Computed values

We ran DFT (PBEsol) on KCdP (potassium cadmium phosphide) (No. 187) (remark: without LO-TO splitting) and found that its highest phonon wavenumber at q = 0 (without LO–TO splitting) is 281 1/cm. We ran DFT (PBEsol) on PdK2F3Cl (No. 38) (remark: without LO-TO splitting) and found that its highest phonon wavenumber at q = 0 (without LO–TO splitting) is 517 1/cm.